PBEsol ΔSCF on r²SCAN+rVV10 geometries gives a surface O atom (bonded to 2 Hf, and to Sn of the adsorbate; 0.6 Å below the adsorbate-free surface's top heavy atom; one of 2 alike) beside the adsorbed product of the step O-H* + Sn(NMe2)4 → O-Sn(NMe2)3* + HNMe2 on hydroxylated monoclinic HfO2(001) surface (7.6 bridging OH/nm²) (coverage 0.95 per nm²) (remark: its lab check passed, but had no case like this; the product may have lower forms) an O 1s BE (vs. E_vac of the adsorbate-free surface, one-point calibration to experiment) of 535.01 eV and an O 1s CLS relative to the substrate component of -0.39 eV.
PBEsol ΔSCF on r²SCAN+rVV10 geometries gives a surface O atom (bonded to Si, and to Ga of the adsorbate; 0.6 Å below the adsorbate-free surface's top heavy atom; one of 2 alike) beside the adsorbed product of the step O-H* + (O)2GaEt* → (O)3Ga* + C2H6 (earlier: GaEt3 binds at O-H and loses Et as C2H6, then the grafted group loses Et as C2H6 to another O-H) on OH-terminated amorphous SiO2 (4.1 OH nm⁻²) (coverage 0.69 per nm²) (remark: its lab check passed, but had no case like this; one small patch, and a learned potential made the glass; the surface is metastable, as it has a lower form; the product may have lower forms) an O 1s BE (vs. E_vac of the adsorbate-free surface, one-point calibration to experiment) of 537.94 eV and an O 1s CLS relative to the substrate component of -0.22 eV.
r²SCAN ΔSCF on r²SCAN+rVV10 geometries predicts that a surface O atom (bonded to H and Al, and to S of the adsorbate; 0.5 Å below the adsorbate-free surface's top heavy atom) beside adsorbed atomic S on OH-terminated amorphous Al2O3 (7.2 OH nm⁻²) (coverage 0.90 per nm²) (remark: its lab check passed, but had no case like this; one small patch, and a learned potential made the glass; the surface is metastable, as it has a lower form; at best metastable, as a reacted form is lower) has an O 1s BE (vs. E_vac of the adsorbate-free surface, one-point calibration to experiment) of 538.79 eV, an O 1s CLS relative to the substrate component of 2.76 eV, an O 1s CLS in the initial-state approximation, relative to the substrate peak of 2.32 eV and a final-state contribution to the O 1s core-level shift relative to the substrate peak of 0.44 eV.
r²SCAN ΔSCF on r²SCAN+rVV10 geometries gives a surface O atom (bonded to 2 Zr, and to Cl of the adsorbate; 0.1 Å above the adsorbate-free surface's top heavy atom) beside reacted Cl2 (split into Cl (on O) and Cl (on Zr)) on bare monoclinic-phase ZrO2 (-111) substrate (coverage 0.75 per nm²) (remark: its lab check passed, but had no case like this; other products may be lower; less sure, as electrons probably drifted into a level that the hole pulls down) an O 1s BE (vs. E_vac of the adsorbate-free surface, one-point calibration to experiment) of 537.34 eV, an O 1s CLS relative to the substrate component of 2.19 eV and a final-state contribution to the O 1s core-level shift relative to the substrate peak of 0.66 eV.
PBEsol ΔSCF on r²SCAN+rVV10 geometries gives a surface O atom (bonded to Zn and Ga, and to C of the adsorbate; 0.4 Å below the adsorbate-free surface's top heavy atom) beside intact adsorbed CF2 on amorphous InGaZnO4 with 6.9 OH per nm² (coverage 0.86 per nm²) (remark: its lab check passed, but had no case like this; one small patch, and a learned potential made the glass; the surface is metastable, as it has a lower form; a bond of the surface opens) an O 1s BE (vs. E_vac of the adsorbate-free surface, one-point calibration to experiment) of 536.79 eV and an O 1s CLS relative to the substrate component of 2.15 eV.